Computed values

When CaCu₄P₂ in R3̄m (+0.5% biaxial strain in the (0001) plane) is calculated with DFT (r2SCAN), the strain normal to the (0001) plane is -0.338 %. When CdMg₂Te₆Zn₃ in P3m1 (+0.8% biaxial strain in the (0001) plane) is calculated with DFT (r2SCAN), the strain normal to the (0001) plane is -0.531 %. When AlAuS₂ in R3̄m (-1% biaxial strain in the (0001) plane) is calculated with DFT (r2SCAN), the strain normal to the (0001) plane is 0.293 %. When Al₂GaPSb₂ in P3m1 (+2.4% biaxial strain in the (0001) plane) is calculated with DFT (r2SCAN), the strain normal to the (0001) plane is -1.140 %. We ran DFT (r2SCAN) on Ba₄BrHN₂ in R3̄m (+1.5% biaxial strain in the (0001) plane) and found that its strain normal to the (0001) plane is -1.090 %. We ran DFT (r2SCAN) on barium metatantalate in P3̄1m (-0.8% biaxial strain in the (0001) plane) and found that its strain normal to the (0001) plane is 0.889 %. We ran DFT (r2SCAN) on Cs₂La₂SSe₃ in P3m1 (-0.75% biaxial strain in the (0001) plane) and found that its strain normal to the (0001) plane is 0.511 %. We ran DFT (r2SCAN) on CdSn2Se2Te in P3m1 (+1.5% biaxial strain in the (0001) plane) and found that its strain normal to the (0001) plane is -1.862 %. When HP-bismuth(III) oxide (-0.8% biaxial strain in the (0001) plane) is calculated with DFT (r2SCAN), the strain normal to the (0001) plane is 0.139 %. We ran DFT (r2SCAN) on Cd₃Mg₂SSe₄ in R3m (-0.75% biaxial strain in the (0001) plane) and found that its strain normal to the (0001) plane is 0.629 %. When Ge₃Hg₄SiTe₄ in P3m1 (-2.25% biaxial strain in the (0001) plane) is calculated with DFT (r2SCAN), the strain normal to the (0001) plane is 3.174 %. We ran hybrid DFT (HSE06) on Al₂As₃In₅P₄ in R3m (+0.8% biaxial strain in the (0001) plane) and found that its strain normal to the (0001) plane is -0.434 %. We ran DFT (r2SCAN) on Ag₂BiCl₆Tl in R3 (+2% biaxial strain in the (0001) plane) and found that its strain normal to the (0001) plane is -3.020 %. When ordered Cd₀.₄Hg₀.₆Te in R3m (-3% biaxial strain in the (0001) plane) is calculated with DFT (r2SCAN), the strain normal to the (0001) plane is 2.487 %. We ran DFT (r2SCAN) on scandium oxysulfide in P3̄m1 (+1.5% biaxial strain in the (0001) plane) and found that its strain normal to the (0001) plane is -1.135 %. We ran DFT (r2SCAN) on PbSSeSn in R3m (+1.6% biaxial strain in the (0001) plane) and found that its strain normal to the (0001) plane is -1.611 %.